{"formula": "BiGaSr3Ba3O2", "sg": "P-4m2", "xc": "SevenNet-l3i5 (machine-learned potential)", "remark": "doubtful: the cell and its end members may not have kept one structure", "energy relative to the composition-weighted average of Ba6GaBiO2 and Sr6GaBiO2 in their P4/mmm forms [meV/atom]": 21.31}
{"formula": "BiGaSr5BaO2", "sg": "P4/mmm", "xc": "r2SCAN", "remark": "doubtful: the cell and its end members may not have kept one structure", "energy relative to the composition-weighted average of Ba6GaBiO2 and Sr6GaBiO2 in their P4/mmm forms [meV/atom]": 16.36}